1. Ni₉GaSi₂ [P4/mmm]: DFT-r2SCAN bulk modulus B_0 227 GPa
2. NiTe2O5 [Pnma]: r²SCAN+U bulk modulus B_0 57 GPa
3. Y₂PdPt₃Ga₂ [P3m1]: DFT-r2SCAN bulk modulus B_0 133 GPa
4. Pd₅Bi₂Sb₂ [C2/m]: DFT-r2SCAN bulk modulus B_0 83 GPa
5. Pd₄Pt₃P₂ [P1̄]: DFT-r2SCAN bulk modulus B_0 182 GPa
6. C₁₂H₁₂N₄ [P2₁/c]: r²SCAN+rVV10 bulk modulus B_0 14 GPa
7. ordered Cd₀.₅Zn₀.₅O [Pmn2₁]: DFT-r2SCAN bulk modulus B_0 123 GPa
8. Ba2TaSe2S2 [I4/mmm]: r²SCAN+rVV10 bulk modulus B_0 65 GPa
9. CaAg₂Ga₂ [I4/mmm]: DFT-r2SCAN bulk modulus B_0 67 GPa
10. MnPd₁₄Sn [P4/mmm]: DFT-r2SCAN bulk modulus B_0 175 GPa
11. Ti₅Co₄Ag [P4/mmm]: DFT-r2SCAN bulk modulus B_0 146 GPa
12. Ta₆FeGa₂ [P6̄2m]: DFT-r2SCAN bulk modulus B_0 204 GPa
13. La₂ZnCoO₆ [R3̄]: r²SCAN+U bulk modulus B_0 172 GPa
14. Cs₂RbMn₂F₇ [I4/mmm]: r²SCAN+U bulk modulus B_0 46 GPa
15. C4H7ONICl [P-1]: r²SCAN+rVV10 bulk modulus B_0 12 GPa
16. DyPdGa₂ [Cmcm]: DFT-r2SCAN bulk modulus B_0 109 GPa
17. ScCuGe [P6̄2m]: DFT-r2SCAN bulk modulus B_0 114 GPa
18. Sc5Pd4In [P4/mmm]: DFT-r2SCAN bulk modulus B_0 107 GPa
19. ScFe2Ge2 [I4/mmm]: DFT-r2SCAN bulk modulus B_0 120 GPa
20. polar Dion–Jacobson phase CsNdNb₂O₇: DFT-r2SCAN bulk modulus B_0 75 GPa
21. CdGa2SnAs4 [I-42m]: r²SCAN+rVV10 bulk modulus B_0 65 GPa
22. ScNbPd₂Sn₂ [Pmn2₁]: DFT-r2SCAN bulk modulus B_0 126 GPa
23. Y2Ni2Al [Immm]: DFT-r2SCAN bulk modulus B_0 96 GPa
24. C₈H₁₀CuNS [R3]: r²SCAN+rVV10 bulk modulus B_0 12 GPa